Simulation summary

| formula | space group | system | theory | remark | result | measured |
|---|---|---|---|---|---|---|
| Zn₃SeTe₂ | P6₃mc | - | SOGGA | doubtful | average ε∞ 8.742; mean long-wavelength refractive index 2.957 | - |
| BeCu₂SnTe₄ | I4̄ | uniaxial ε_[100] = -2.4%, ε⊥ = 0 | HISS | - | calculated energy band gap 1.16 eV | - |
| MgHfF₆ | R3̄ | - | r2SCAN meta-GGA | - | average ε∞ 1.931; mean long-wavelength refractive index 1.389; birefringence (ne − no) 0.000 | - |
| ZrMoWO8 | P3m1 | - | PET-OMat-S+D3(BJ) (machine-learned potential) | - | ω_max(Γ) of the simulation cell 992.4 cm-1 | - |
| AuCrS₂ | R3̄m | +2% (101̄0) biaxial strain, out-of-plane dimension fixed | r2SCAN+rVV10 | - | net magnetic moment μ 0.00 Bohr magnetons per atom | - |
| TaTi₂Ru | P4/mmm | - | HSE06 hybrid DFT | - | calculated energy band gap 0.00 eV | - |
| FrYO₂ | P6₃/mmc | - | DFT (PBEsol) | - | volume 18.7 Å3/atom | - |
| Cs₂MgPbCl₆ | Fm3̄m | - | DFT (PBEsol) | - | formation energy per atom -1.79 eV atom⁻¹ | - |
| orthorhombic SrZrO₃ | Pnma | -1% (001) biaxial strain | DFT (PBEsol) | - | total (electronic + ionic) dielectric constant 35.2 | unstrained SrZrO3 (Pnma): static permittivity = 30 (ceramic, at 11 GHz) |
| ε1-Cu₃Ge | Pmmn | -0.75% (001) biaxial strain | r2SCAN+SOC | - | volume 12.3 Å3/atom | - |
| Sc₂S₂O₆ClF | Pm | lattice fixed to that of Sc₂Se₂O₆ClF | r2SCAN meta-GGA | without LO-TO splitting | top zone-centre optical mode 1021 cm-1 | - |
| Mg₃HgTe₄ | P4̄3m | P = 2 GPa | HSE06 hybrid DFT | - | cell length a 6.385 Å; mass per unit volume 5.001 g/cm³; mean NN distance 2.758 Å; shortest center-to-vertex distance in the Mg coordination polyhedron 2.751 Å; maximum first-shell bond length around magnesium 2.751 Å; (V − V0)/V0 -4.667 % | - |